Computed values

HSE06 predicts that Au1 Ti1 Zn2 (P4/mmm) has a C13 of 92.36 GPa, a C33 of 155.2 GPa, a C44 of 66.17 GPa and a ν (Hill average) of 0.340.
PBEsol gives In1 Mg1 Sc2 (P4/mmm) a C13 of 56.38 GPa, a C33 of 84.77 GPa, a C44 of 63.10 GPa, a ν (Hill average) of 0.249, an aggregate compressional wave velocity VP of 5.145 km s⁻¹ and a polycrystalline shear wave velocity of 2.973 km s⁻¹.